First-principles data

compound; symmetry; system; method; substitution energy [eV]
Hf3Ge2; P4/mbm; Cd substituting for Ge, 1 in 12; MACE-MPA-0 (machine-learned potential); 2.35
cubic ZnNi3C; Pm-3m; Li incorporated on the Zn sublattice, 1 in 8; DFT-HSE06; -0.18